{"compound": "TiO2 (110) (P42/mnm) deposited on Ca3AsN (110) (Pnma)", "method": "r2SCAN+rVV10", "work of separation [J/m²]": 1.34, "shortest distance across [Å]": 2.27, "interface dipole [eV]": 2.55}